Formula  Space group  System  Theory  Energy of formation [eV/atom]
Y4IrTe3  Cmmm  ordered variant in Imma  PBEsol  -1.22
BaCrF6  Fm-3m  -  PBEsol  -3.04